Formula	Symmetry	Method	Remark	Result
cubic LiMgNiPb	#216	AM05	-	electronic density of states near the Fermi level (within about 0.2 eV) 0.335 states/eV per atom; average band velocity magnitude at E_F 7.755 10⁵ m/s
Ba4Mo2SO7	C2/m	mBEEF	doubtful: it includes the strain energy of another functional's geometry	E_f -2.40 eV atom⁻¹
C10H8Br2I2Sb2Pt	P-1	rVV10	-	isotropic shear modulus μ (Hill approximation) 6.38 GPa; Young's modulus E in the Hill approximation 17.36 GPa; Voigt-Reuss-Hill Poisson ratio ν_VRH 0.360
monoclinic Al2Ga4N5P	#8	SevenNet-l3i5 (machine-learned potential)	-	Debye temperature from elastic constants 546.1 K